Simulation summary

orthorhombic CaO$_{3}$ in Aea2, No. 41 | optB88-vdW | directional harmonic mean hole mass ⟨1/m$_{h}$*⟩⁻¹ 2.065 mₑ
rhombohedral Cd$_{2}$Zn$_{5}$S$_{7}$ in R3m, No. 160 | r²SCAN+D3(BJ)-ATM | directional harmonic mean hole mass ⟨1/m$_{h}$*⟩⁻¹ 0.613 mₑ
cubic Pb$_{2}$AlNbO$_{6}$ in Fm-3m, No. 225 | PBEsol | directional harmonic mean hole mass ⟨1/m$_{h}$*⟩⁻¹ 0.422 mₑ | shear modulus (VRH average) 95.00 GPa | E$_{Hill}$ 243.3 GPa | elastic constant C$_{11}$ 290.1 GPa | elastic constant C$_{12}$ 132.2 GPa
cubic Zn$_{4}$SiGeO$_{8}$ in F-43m, No. 216 | r2SCAN | directional harmonic mean hole mass ⟨1/m$_{h}$*⟩⁻¹ 1.201 mₑ | maximum phonon frequency at Γ (simulation cell) 797.4 cm-1 | ΔH$_{mix}$ relative to Zn$_{2}$GeO$_{4}$ (Fd-3m) and Zn$_{2}$SiO$_{4}$ (Fd-3m) 3.535 meV atom⁻¹
Rb2ZnCl4 in I4/mmm | PBEsol | directional harmonic mean hole mass ⟨1/m$_{h}$*⟩⁻¹ 0.860 mₑ | shear modulus (VRH average) 9.66 GPa | E$_{Hill}$ 25.29 GPa | elastic constant C$_{11}$ 38.71 GPa | elastic constant C$_{12}$ 9.45 GPa
trigonal Li$_{2}$TeO$_{3}$ in P321, No. 150 | r2SCAN (remark: doubtful) | directional harmonic mean hole mass ⟨1/m$_{h}$*⟩⁻¹ 2.354 mₑ
monoclinic SrCa$_{2}$PbSe$_{4}$ in P2/m, No. 10 | PBEsol | directional harmonic mean hole mass ⟨1/m$_{h}$*⟩⁻¹ 0.690 mₑ | shear modulus (VRH average) 30.11 GPa | E$_{Hill}$ 75.37 GPa | maximum phonon frequency at Γ (simulation cell) 212.3 cm-1 | Poisson's ratio ν$_{H}$ in the Hill approximation 0.252 | longitudinal sound velocity v$_{l}$ (polycrystalline) 4.154 km/s
rhombohedral InSbO$_{3}$ in R3m, No. 160 | HLE17 | directional harmonic mean hole mass ⟨1/m$_{h}$*⟩⁻¹ 2.336 mₑ
Rb2K2BeAsP in R3m | r2SCAN | directional harmonic mean hole mass ⟨1/m$_{h}$*⟩⁻¹ 1.886 mₑ | maximum phonon frequency at Γ (simulation cell) 836.8 cm-1 | ΔH$_{mix}$ relative to Rb$_{2}$K$_{2}$BeAs$_{2}$ (R-3m) and Rb$_{2}$K$_{2}$BeP$_{2}$ (R-3m) 0.396 meV atom⁻¹
orthorhombic ordered BaS$_{0.25}$Se$_{0.75}$ in Cmmm, No. 65 | LDA | directional harmonic mean hole mass ⟨1/m$_{h}$*⟩⁻¹ 0.481 mₑ
tetragonal ordered SrS$_{0.25}$Se$_{0.75}$ in P4/mmm, No. 123 | SCAN | directional harmonic mean hole mass ⟨1/m$_{h}$*⟩⁻¹ 0.492 mₑ
Cs2SnCl2I2 in I4/mmm | TASK | directional harmonic mean hole mass ⟨1/m$_{h}$*⟩⁻¹ 0.330 mₑ
rhombohedral Mg$_{3}$Zn$_{4}$Te$_{7}$ in R3m, No. 160 | AM05 | directional harmonic mean hole mass ⟨1/m$_{h}$*⟩⁻¹ 0.287 mₑ
triclinic MgBePb$_{2}$P$_{2}$As$_{2}$ in P1, No. 1 | HISS+SOC | directional harmonic mean hole mass ⟨1/m$_{h}$*⟩⁻¹ 0.173 mₑ
rhombohedral Mg$_{2}$Zn$_{3}$S$_{4}$Se in R3m, No. 160 | r2SCAN | directional harmonic mean hole mass ⟨1/m$_{h}$*⟩⁻¹ 0.458 mₑ
cubic Cs$_{2}$PoCl$_{6}$ in Fm-3m, No. 225 | rMS-RPBEl | directional harmonic mean hole mass ⟨1/m$_{h}$*⟩⁻¹ 5.005 mₑ
monoclinic ordered Na$_{0.4}$K$_{0.6}$Br in C2/m, No. 12 | rev-vdW-DF2 | directional harmonic mean hole mass ⟨1/m$_{h}$*⟩⁻¹ 1.236 mₑ
Y4GeO8 in C2/m | PBEsol (remark: doubtful) | directional harmonic mean hole mass ⟨1/m$_{h}$*⟩⁻¹ 7.560 mₑ
cubic VCoSi in F-43m, No. 216 | LDA | directional harmonic mean hole mass ⟨1/m$_{h}$*⟩⁻¹ 0.653 mₑ
rhombohedral BaMgSe$_{2}$ in R3m, No. 160 | TASK | directional harmonic mean hole mass ⟨1/m$_{h}$*⟩⁻¹ 0.471 mₑ
tetragonal ScSi$_{2}$TaO$_{8}$ in I-4, No. 82 | r²SCAN-L | directional harmonic mean hole mass ⟨1/m$_{h}$*⟩⁻¹ 1.577 mₑ
orthorhombic AuSbS$_{3}$ in Cmc2$_{1}$, No. 36 | rVV10 (remark: doubtful: the gap is so narrow that the bands may be inverted) | directional harmonic mean hole mass ⟨1/m$_{h}$*⟩⁻¹ 1.545 mₑ
orthorhombic LaLu$_{3}$Se$_{4}$F$_{4}$ in Imm2, No. 44 | PBEsol | directional harmonic mean hole mass ⟨1/m$_{h}$*⟩⁻¹ 0.496 mₑ | shear modulus (VRH average) 48.80 GPa | E$_{Hill}$ 125.5 GPa | Poisson's ratio ν$_{H}$ in the Hill approximation 0.286 | longitudinal sound velocity v$_{l}$ (polycrystalline) 4.468 km/s
trigonal AlGa$_{3}$O$_{4}$F$_{4}$ in P3m1, No. 156 | vdW-DF3-opt2 | directional harmonic mean hole mass ⟨1/m$_{h}$*⟩⁻¹ 2.356 mₑ